DFT results

ωB97M-V/SMD//B3LYP-D4 predicts that Sc(OH)2(H2O)-OSc(OH)2(H2O) in an aqueous medium (reactant, before attack at the bond written as a dash) has a Sc(central)–O(leaving) Wiberg index of 0.47, an intrinsic atomic orbital (IAO) charge on the Sc center of 1.46 e, a charge of the departing O atom in the intrinsic atomic orbital basis of -0.84 e, an ε_HOMO of -10.714 eV and an ε_LUMO (orbital may be diffuse) of 0.479 eV.